With ωB97M-V/SMD//B3LYP-D4 with no outer waters, we obtain for [Fe(NO3)3(H2O)2] in aqueous solution (pentagonal bipyramidal, sextet, ligand bound by 5 O; ligand, in any protonation state: nitrate) a lowest Wiberg bond order from Fe to the ligand's O of 0.21, a highest Wiberg bond order from Fe to the ligand's O of 0.31, a lowest Fe–OH2 Wiberg bond index of 0.23 and a Fe–H₂O Wiberg bond order (highest value) of 0.25.
Calculations on the aqueous equilibrium [Hg(NH3)5]²⁺ + NH3 ⇌ [Hg(NH3)6]²⁺ with PBE0-D3(BJ)/SMD//B3LYP-D4 with no outer waters (remark: the same calculation in ωB97M-V/SMD missed its lab check; the method's mean absolute error on like measurements is 8.8 log units) yield a log K for binding at 25 °C of -2.2.
Calculations on BaNb7O9 (P4/mmm) (r2SCAN structure) with r²SCAN + spin-orbit coupling yield an average carrier speed at the Fermi level of 4.76 ×10⁵ m/s.
Calculations on H interstitial in low-density amorphous InGaZnO4 (5.53 g/cm³) (mean over sites) with HISS (remark: a learned potential made the glass; not checked against measurements; only 11 of 32 sites gave a value; in r2SCAN it would probably ionise first at some sites; a larger cell would probably lower r2SCAN's barrier at some sites) yield a lowest E_b, metal-bound H → OH, single hop, charge -1 of 1.36 eV.
With HSE06 on r²SCAN geometries, we obtain for an In atom (with a share of the trapped electrons; neighbours O at 2.14, 2.15 and 2.26 Å; nearest metal Zn at 2.53 Å; 2.33 Å from the defect) at an O vacancy holding one H (charge -1; as H on metal; the missing O was bonded to 1 In, 1 Ga and 2 Zn; nearest metals Zn at 2.1 Å, In at 2.3 Å, Zn at 2.3 Å, Ga at 2.5 Å and Ga at 3.4 Å) in amorphous In-Ga-Zn-O (In:Ga:Zn = 1:1:2) (remark: such values missed their lab check, which had only other elements; a learned potential made the glass; metals trap two of the electrons, and in HSE06 such forms are almost never as stable as charge +1; includes a lasting rearrangement of the glass) a ¹¹⁵In C_Q of -339 MHz and an asymmetry parameter η of the electric field gradient tensor of 0.41.
Calculations on a Ga vacancy near the interface of Al2O3 on GaN(0001) (6.1 Å into the GaN from interface 1, the Ga face, (0001), of GaN against Al2O3, at a site bonded to 4 N) with HSE06 (remark: one site in one model; the defect moves or rebonds away from this site; not converged with the cell's size; this method missed its lab check; includes rebonding) yield a vertical trap level above E_V of GaN, charge state +3 → +2 of 2.50 eV, a lattice relaxation energy following the vertical +3 → +2 transition of 1.50 eV, a vertical trap level above E_V of GaN, charge state +2 → +3 of 0.07 eV, a lattice relaxation energy following the vertical +2 → +3 transition of 0.93 eV and a mass-weighted displacement ΔQ between charge states +3 and +2 of 5.8 amu^½ Å.
Calculations on aqueous Ga-Sb scission with HCl as the etching species (Ga(OH)2(H2O)-SbH2 cluster for GaSb) (3 further explicit waters, etchant at 1 mol/L, its parts already together, a path on which the metal first binds the new group) with r²SCAN-D4/SMD//B3LYP-D4 (remark: this method missed its lab check; the metal has fewer neighbors than in many solids, so may react far more easily than its film; the metal may hold too few waters; ωB97M-V's barriers on metals are below measured ones) yield a Δ‡G at 25 °C (greatest increase from the reactants or any preceding local minimum) of 90.9 kJ/mol and a log10 of the pseudo-first-order Eyring rate constant per bond in s⁻¹ at 25 °C and 1 mol/L preassociated etchant of -3.1.
With HSE06 on r²SCAN geometries, we obtain for an In atom (bonded to 5 O at 2.07 to 2.21 Å) in amorphous In-Ga-Zn-O (In:Ga:Zn = 1:1:4) (defect-free, quenched sample 2) (remark: such values missed their lab check, which had only other elements; a learned potential made the glass) a ¹¹⁵In C_Q of -235 MHz.
With CCSD(T)//ωB97X-D3(BJ), we obtain for the gas-phase dissociative ionization e⁻ + CH2F2 → CH2F + F⁺ + 2 e⁻ a thermochemical threshold E_th(0 K) of 22.40 eV.
Calculations on a Si atom (bonded to N and 3 C) of gaseous (dimethylamino)trimethylsilane (SiMe3(NMe2)) (isolated molecule) with r²SCAN+rVV10 yield a d_Si-N of 1.73 Å, a d_min(Si–C) of 1.87 Å and a largest bond length d(Si–C) of 1.88 Å.
With r²SCAN-D4//ωB97X-D3(BJ), we obtain for the gas-phase ion-pair formation e⁻ + ClF3 → ClF2⁺ + F⁻ + e⁻ (remark: not checked against measurements) a thermochemical threshold E_th(0 K) of 9.74 eV.
Calculations on an N dangling bond (backed by two Si) near the interface of Si3N4 on Si(001) (3.4 Å into the amorphous Si3N4 from interface 1) with r2SCAN (remark: one site in one model; shallow levels aren't counted) yield a single stable charge state over the full range of E_F in the Si gap of -1 e.
Calculations on the reaction HfCl4 → HfCl3* + Cl* at a full inhibitor layer of butyl(dimethylamino)dimethylsilane (bound by SiMe2(nBu)(NMe2) → SiC8H20N* + ½ H2; 1.3 per nm²) on bare Cu(111) (1.48 nm² cell, gas at 10 Pa) with transition-state theory on optB88-vdW//r²SCAN+rVV10 (remark: not checked against measurements; from a constrained structure, not a true saddle; the top may be a constrained point on the way into the layer; with estimated vibrations) yield an Arrhenius activation energy of the reaction from the adsorbed state at 250 °C of 0.07 eV, a decadic logarithm of the rate coefficient in s⁻¹ for reaction out of the adsorbed state at 250 °C of 11.4, a log10(k_−1/s⁻¹) for the reverse step at 250 °C of 11.8 and a lg(r_f / s⁻¹) per site, reverse reaction excluded, T = 250 °C of 3.6.
With r²SCAN+rVV10, we obtain for Lu-doped wurtzite Al0.67Sc0.33N with Lu on 16.7% of cation sites (stress-free, one quasi-random Al24Sc16Lu8N48 cell) a mean Al charge state from Bader partitioning, positive for electron loss of 2.49 e, a mean Sc charge state from Bader partitioning, positive for electron loss of 1.88 e, a mean Lu charge state from Bader partitioning, positive for electron loss of 1.93 e and a mean N charge state from Bader partitioning, positive for electron loss of -2.19 e.
With r²SCAN+rVV10, we obtain for the reaction MoF6 → MoF6* (between the inhibitors) at a full inhibitor layer of butanal (bound by butanal → C4H7O* + ½ H2; 5.6 per nm²) on clean TiN(100) surface (1.78 nm² cell) (remark: not checked against measurements) a ΔE, separated reactants → adsorbed products of -3.45 eV.
Calculations on the aqueous cleavage of the B-N bond of B(NH2)(OH)-NHB(NH2)2 (a cluster model of boron nitride) by F⁻ (3 further explicit waters, etchant at 1 mol/L, associative path) with DLPNO-CCSD(T)/CBS//B3LYP-D4 plus ωB97M-V/SMD solvation (remark: this method missed its lab check; the change with temperature is unreliable) yield a log10 of the pseudo-first-order Eyring rate constant per bond in s⁻¹ at 80 °C and 1 mol/L etchant of -3.6.